Simulation summary

| compound | symmetry | system | theory | remark | result |
|---|---|---|---|---|---|
| B1 CdS | - | substitutional Ru on the Cd site, on 1 of 27 sublattice sites | DFT-PBEsol | doubtful: the moment doesn't fit the electron count, so bands are partly filled on this k-mesh | calculated gap between filled and empty levels 0.000 eV |
| RbCa2Cl5 | Immm, no. 71 | - | DFT-HSE06 | - | lattice constant a 4.275 Å; lattice constant b 7.020 Å; lattice constant c 14.78 Å; density 2.568 g/cm³; mean distance to the nearest neighbour 2.869 Å; shortest distance between two atoms 2.712 Å |
| RuNi | P3m1, no. 156 | - | DFT-PBEsol | - | density of states within about 0.2 eV of the Fermi level 1.320 states/eV per atom |
| Hf2Ta2NbC5 | I4/mmm | - | MS-PBEl | - | density of states within about 0.4 eV of the Fermi level 0.285 states/eV per atom |
| ordered InP0.5As0.5 | Pmn2_1, no. 31 | (100) facet, 10.6 Å thin film | HISS | - | electron affinity 3.88 eV |
| Mg2HfPt3 | P-3m1, no. 164 | (10-10) facet, 3.9 Å thin film | DFT-PBEsol | doubtful | work function 3.69 eV |
| Cu2CdGeSSe3 | Cm, no. 8 | (010) facet, 16.0 Å thin film | PBEsol+D3(BJ) | - | ionization energy 5.26 eV |
| SnTe2 | Pa-3, no. 205 | - | DFT-HSE06 | doubtful: the average over energy may be far from the value at the Fermi level itself, and can even change the other way | density of states within about 0.4 eV of the Fermi level 0.290 states/eV per atom |
| Mo4AlS8 | I-4m2, no. 119 | (001) facet, 14.5 Å thin film | r2SCAN+D3(BJ) | - | density of states within about 0.2 eV of the Fermi level 0.316 states/eV per atom; spin polarisation near the Fermi level 1.54 %; largest spin moment on one atom 0.220 μB |
| CaScHf2N4 | Imma, no. 74 | (110) facet, 4.6 Å thin film | DFT-r2SCAN | - | surface energy 1.34 J/m² |
| LaYBiTe | R3m, no. 160 | substitutional Br on the Te site, on 1 of 7 sublattice sites | rMS-RPBEl | doubtful: it includes the strain energy of another functional's geometry | substitution energy 0.99 eV |
| Ti2Rh3 | I4/mmm, no. 139 | - | DFT-PBEsol | - | lowest optical phonon at the zone centre (negative if imaginary) 94.22 cm⁻¹ |